DFT results

At the r2SCAN+rVV10 on r2SCAN geometries level, (100) cleavage through a layer of interstitial F in molybdenum (Mo) (Im-3m) (Γ_F = 2.52 nm⁻² (1 per 4 primitive 2D cells), cell charge q = 0, cleaved between atomic planes spaced by 1.58 Å) (remark: not checked against measurements; r2SCAN probably overstates the clean faces' magnetism) shows a change in work of separation per F solute atom vs. the undoped crystal, without surface relaxation of -5.56 eV, a maximum traction under rigid separation (estimated at the r2SCAN peak-traction opening) of 32.5 GPa and a relative change in cohesive strength vs. the pure crystal (estimated at the r2SCAN peak-stress separation) of -27.1 %.